{"compound": "non-defect Ge–Ge bond near the interface of Ge(001) covered by GeO2", "system": "1.1 Å into the Ge from interface 1, total charge 0, reaction: among the atoms of Ge-Ge + NH3, a step that breaks Ge-Ge, Ge-Ge, Ge-N and N-H and forms Ge-H, Ge-N and Ge-H", "method": "RPBE", "remark": "one path at one site in one model; not checked against measurements", "energy difference between final and initial states, E_f − E_i [eV]": 2.55}
{"compound": "host O atom near the interface of a-HfO2 on a-In3GaZn2O8", "system": "2.0 Å into the amorphous HfO2 from interface 1, total charge +1, reaction: O-H → H on another O, sought towards the channel's middle", "method": "HISS", "remark": "one path at one site in one model; the end differs between HSE06 and r2SCAN; not checked against measurements", "energy difference between final and initial states, E_f − E_i [eV]": 0.44}
{"compound": "a C dangling bond (backed by three Si) near the interface of SiO2 on the polar faces of 4H-SiC", "system": "0.8 Å into the 4H-SiC from interface 2, the C face, (000-1), of 4H-SiC against SiO2, total charge -1, reaction: C-H + H in a bond of the channel → bare C + H2", "method": "DFT-r2SCAN", "remark": "one path at one site in one model; the bonds that change differ from those named; an end point may not be fully relaxed; the path dips below its end; the reactants have a lower arrangement; the same calculation in HSE06 missed its lab check", "energy difference between final and initial states, E_f − E_i [eV]": -2.32}
{"compound": "a regular Si-Si bond near the interface of Si4O5N2 on Si(001)", "system": "0.1 Å into the amorphous Si4O5N2 from interface 2, total charge 0, reaction: Si-Si + H2 → Si-H + H-Si", "method": "r2SCAN+rVV10", "remark": "one path at one site in one model; not checked against measurements", "energy difference between final and initial states, E_f − E_i [eV]": 1.13}
{"compound": "regular Zn–O bond near the interface between amorphous InGaZn4O7 and amorphous Al2O3 on top of it", "system": "0.2 Å into the amorphous Al2O3 from interface 1, total charge 0, reaction: among the atoms of Zn-O + HF, a step that breaks Zn-O, O-H, O-Al, Al-O, Al-O, Al-O, Al-O and F-H and forms Ga-O, O-Al, O-Al, O-Al, Al-O, Al-F, Al-O, Al-O, Al-O, Al-F, Al-O and O-H", "method": "DFT-r2SCAN", "remark": "one path at one site in one model; an end point may not be fully relaxed; the path dips below its start; the products have a lower arrangement; not checked against measurements", "energy difference between final and initial states, E_f − E_i [eV]": -0.50}
{"compound": "a Si dangling bond (backed by one Ge, one O and one Si) near the interface of HfO2/SiO2 on Si0.75Ge0.25(001) strained to Si", "system": "0.6 Å into the Si0.75Ge0.25 from interface 1, the upper (001) face of Si0.75Ge0.25 against SiO2, total charge 0, reaction: Si-H + H′2 → Si-H′ + HH′", "method": "DFT-r2SCAN", "remark": "one path at one site in one model; the same calculation in HSE06 missed its lab check", "energy difference between final and initial states, E_f − E_i [eV]": -0.34}
{"compound": "an As dangling bond (backed by one Al, one Ga and one In) near the interface of Al2O3 on As-terminated In0.5Ga0.5As(001)", "system": "1.0 Å into the In0.5Ga0.5As from interface 2, the lower As-terminated (001) face of In0.5Ga0.5As against Al2O3, total charge 0, reaction: As-H + H′2 → As-H′ + HH′", "method": "DFT-r2SCAN", "remark": "one path at one site in one model; an end point may not be fully relaxed; not checked against measurements", "energy difference between final and initial states, E_f − E_i [eV]": 0.00}
{"compound": "vacant O site near the boundary between Al2O3 and Al0.25Ga0.75N(0001)", "system": "1.1 Å into the amorphous Al2O3 from interface 1, the Ga face, (0001), of Al0.25Ga0.75N against Al2O3, total charge +1, reaction: H in the O vacancy → the vacancy + H on a nearby anion", "method": "HISS", "remark": "one path at one site in one model; the products have a lower arrangement; not checked against measurements", "energy difference between final and initial states, E_f − E_i [eV]": 2.44}
{"compound": "O vacancy near the monoclinic-HfO2(001)/amorphous-SiO2 interface", "system": "2.2 Å into the amorphous SiO2 from interface 1, total charge 0, reaction: Si-Si + H2 → Si-H + H-Si", "method": "HISS", "remark": "one path at one site in one model; an end point may not be fully relaxed; may include a change elsewhere in the stack; the path dips below its end; not checked against measurements", "energy difference between final and initial states, E_f − E_i [eV]": -0.66}
{"compound": "germanium dangling bond back-bonded to three germanium atoms near the interface of Al2O3 with Ge(001)", "system": "0.7 Å into the Ge from interface 1, the upper (001) face of Ge against Al2O3, total charge 0, reaction: among the atoms of Ge• + HF, a step that breaks Ge-Ge and O-H and forms Ge-H and Ge-O", "method": "DFT-r2SCAN", "remark": "one path at one site in one model; the end is hardly a minimum; not checked against measurements", "energy difference between final and initial states, E_f − E_i [eV]": 1.68}
{"compound": "vacant N site near the junction of Si3N4 with the (001) surface of Si", "system": "3.7 Å into the amorphous Si3N4 from interface 1, total charge +1, reaction: the N vacancy + H2 → 2 H on its cations", "method": "DFT-HSE06", "remark": "one path at one site in one model; not checked against measurements", "energy difference between final and initial states, E_f − E_i [eV]": -0.93}
{"compound": "threefold-coordinated N with a dangling bond (bonded to two Ga and one Al) near Si3N4/Al0.25Ga0.75N interfaces on polar Al0.25Ga0.75N faces", "system": "0.8 Å into the Al0.25Ga0.75N from interface 2, the N face, (000-1), of Al0.25Ga0.75N against Si3N4, total charge 0, reaction: N• + H2 → N-H + H", "method": "LC-ωPBE", "remark": "one path at one site in one model; the released atom ends up bonded, not free; not checked against measurements", "energy difference between final and initial states, E_f − E_i [eV]": -0.38}
{"compound": "near-interface Si DB (back bonds to 2 Si + 1 Ge) in nitrided SiO2/strained Si0.75Ge0.25(110) (lattice-matched to Si)", "system": "0.6 Å into the Si0.75Ge0.25 from interface 1, total charge 0, reaction: Si• + H2 → Si-H + H", "method": "DFT-HSE06", "remark": "one path at one site in one model; the released atom ends up bonded, not free; an end point may not be fully relaxed; the path dips below its end; this method missed its lab check", "energy difference between final and initial states, E_f − E_i [eV]": 0.32}
{"compound": "host O atom near the interface of a-HfO2 on a-InGaZnO4", "system": "2.0 Å into the amorphous InGaZnO4 from interface 2, total charge +1, reaction: O-H → H on another O, sought towards the channel's middle", "method": "DFT-HSE06", "remark": "one path at one site in one model; may include a change elsewhere in the stack; not checked against measurements", "energy difference between final and initial states, E_f − E_i [eV]": -0.49}
{"compound": "interface-adjacent O vacancy for o-Hf0.5Zr0.5O2(100) on a-SiO2", "system": "0.7 Å into the orthorhombic Hf0.5Zr0.5O2 from interface 1, total charge 0, reaction: the O vacancy + H2 → 2 H on its cations", "method": "HISS", "remark": "one path at one site in one model; the start was held apart, and is no minimum; the H2 is bound to the site; not checked against measurements", "energy difference between final and initial states, E_f − E_i [eV]": -2.24}
{"compound": "regular Ga–O bond near the interface between amorphous InGa3Zn2O8 and amorphous Al2O3 on top of it", "system": "1.3 Å into the amorphous Al2O3 from interface 1, total charge 0, reaction: among the atoms of Ga-O + H2, a step that breaks H-H and forms O-H and Al-H", "method": "RPBE", "remark": "one path at one site in one model; not checked against measurements", "energy difference between final and initial states, E_f − E_i [eV]": 0.83}
{"compound": "regular Si–O bond near the interface between amorphous InGaZnO4 and amorphous SiO2 on top of it", "system": "0.1 Å into the amorphous InGaZnO4 from interface 2, total charge 0, reaction: Si-O + H2 → Si-H + H-O", "method": "DFT-r2SCAN", "remark": "one path at one site in one model; an end point may not be fully relaxed; the path dips below its start; the path dips below its end; the products have a lower arrangement; not checked against measurements", "energy difference between final and initial states, E_f − E_i [eV]": 1.29}
{"compound": "threefold-coordinated Si atom (O_3≡Si•) near the interface of SiO2 on Si(001) (model 2)", "system": "2.6 Å into the amorphous SiO2 from interface 1, total charge 0, reaction: Si• + H2 → Si-H + H", "method": "HISS", "remark": "one path at one site in one model; the reactants have a lower arrangement; the products have a lower arrangement; the same calculation in HSE06 missed its lab check", "energy difference between final and initial states, E_f − E_i [eV]": 0.10}
{"compound": "host O atom near the interface of a-HfO2 on a-InGa3Zn2O8", "system": "6.3 Å into the amorphous InGa3Zn2O8 from interface 2, total charge +1, reaction: O-H → H on another O, sought towards the channel's middle", "method": "HISS", "remark": "one path at one site in one model; the start is hardly a minimum; the reactants have a lower arrangement; the products have a lower arrangement; not checked against measurements", "energy difference between final and initial states, E_f − E_i [eV]": -0.95}
{"compound": "silicon dangling bond back-bonded to three silicon atoms near the interface of Al2O3 with Si(001)", "system": "0.9 Å into the Si from interface 1, the upper (001) face of Si against Al2O3, total charge 0, reaction: Si-H + H′2 → Si-H′ + HH′", "method": "RPBE", "remark": "one path at one site in one model; the same calculation in HSE06 missed its lab check", "energy difference between final and initial states, E_f − E_i [eV]": 0.00}
{"compound": "regular In–O bond near the interface between amorphous In3GaZn2O8 and amorphous Al2O3 on top of it", "system": "3.3 Å into the amorphous In3GaZn2O8 from interface 2, total charge 0, reaction: In-O + H2 → In-H + H-O", "method": "HISS", "remark": "one path at one site in one model; the bonds that change differ from those named; an end point may not be fully relaxed; the path dips below its end; not checked against measurements", "energy difference between final and initial states, E_f − E_i [eV]": -0.02}
{"compound": "Ga3≡N• dangling bond near the Si3N4/polar GaN interfaces", "system": "0.9 Å into the GaN from interface 2, the N face, (000-1), of GaN against Si3N4, total charge 0, reaction: N-H + H′2 → N-H′ + HH′", "method": "DFT-HSE06", "remark": "one path at one site in one model; not checked against measurements", "energy difference between final and initial states, E_f − E_i [eV]": 0.68}
{"compound": "a Ga dangling bond (backed by two As and one O) near the interface of Al2O3 on Ga-terminated GaAs(001)", "system": "0.8 Å into the GaAs from interface 1, the upper cation-terminated (001) face of GaAs against Al2O3, total charge 0, reaction: Ga-H → bare Ga + H in a nearby bond", "method": "RPBE", "remark": "one path at one site in one model; the bonds that change differ from those named; not checked against measurements", "energy difference between final and initial states, E_f − E_i [eV]": 1.33}
{"compound": "threefold-coordinated Ga atom with one dangling bond and three N neighbours, near the interface between SiO2 and the polar faces of Al0.25Ga0.75N", "system": "0.6 Å into the Al0.25Ga0.75N from interface 1, the metal face, (0001), of Al0.25Ga0.75N against SiO2, total charge 0, reaction: Ga• + HF → Ga-F + H", "method": "DFT-HSE06", "remark": "one path at one site in one model; the released atom ends up bonded, not free; an end point may not be fully relaxed; the start is hardly a minimum; the path dips below its end; not checked against measurements", "energy difference between final and initial states, E_f − E_i [eV]": -1.03}
{"compound": "a regular O atom near the interface of amorphous Al2O3 on bixbyite In2O3(001)", "system": "5.2 Å into the amorphous Al2O3 from interface 1, total charge +1, reaction: among the atoms of O-H, a step that breaks Al-O, Al-O and O-H and forms In-O, Al-O, Al-O, Al-O and O-H", "method": "HISS", "remark": "one path at one site in one model; not checked against measurements", "energy difference between final and initial states, E_f − E_i [eV]": -0.72}
{"compound": "threefold-coordinated Ga atom with one dangling bond and three N neighbours, near the interface between SiO2 and the polar faces of GaN", "system": "0.7 Å into the GaN from interface 1, the Ga face, (0001), of GaN against SiO2, total charge 0, reaction: among the atoms of Ga• + HCl, a step that breaks O-H and forms Ga-Cl", "method": "RPBE", "remark": "one path at one site in one model; the products have a lower arrangement; not checked against measurements", "energy difference between final and initial states, E_f − E_i [eV]": 1.04}
{"compound": "regular Zn–O bond near the interface between amorphous InGaZn4O7 and amorphous HfO2 on top of it", "system": "1.9 Å into the amorphous InGaZn4O7 from interface 2, total charge 0, reaction: among the atoms of Zn-O + HF, a step that breaks Zn-O, Zn-F, O-Hf, Hf-O and O-H and forms Zn-F, O-Hf, O-H and Hf-O", "method": "HISS", "remark": "one path at one site in one model; may include a change elsewhere in the stack; not checked against measurements", "energy difference between final and initial states, E_f − E_i [eV]": 0.41}
{"compound": "a Si dangling bond (backed by two Si and one O) near the interface of HfO2/SiO2 on Si(001)", "system": "0.6 Å into the Si from interface 1, the upper (001) face of Si against SiO2, total charge -1, reaction: Si-H + H in a bond of the channel → bare Si + H2", "method": "DFT-r2SCAN", "remark": "one path at one site in one model; the bonds that change differ from those named; an end point may not be fully relaxed; the same calculation in HSE06 missed its lab check", "energy difference between final and initial states, E_f − E_i [eV]": -1.14}
{"compound": "Si_2O≡Si dangling bond near the Si(001)/HfO2 interface", "system": "0.4 Å into the Si from interface 1, the upper (001) face of Si against HfO2, total charge 0, reaction: Si• + HF → Si-F + H", "method": "r2SCAN+rVV10", "remark": "one path at one site in one model; the released atom ends up bonded, not free; an end point may not be fully relaxed; the reactants have a lower arrangement; not checked against measurements", "energy difference between final and initial states, E_f − E_i [eV]": -1.08}
{"compound": "vacant N site near the junction of Si2N2O with the (001) surface of Si", "system": "1.4 Å into the amorphous Si2N2O from interface 1, total charge +1, reaction: among the atoms of the N vacancy + H2, a step that breaks N-Si, Si-Si and H-H and forms Si-H and Si-H", "method": "HISS", "remark": "one path at one site in one model; not checked against measurements", "energy difference between final and initial states, E_f − E_i [eV]": -0.22}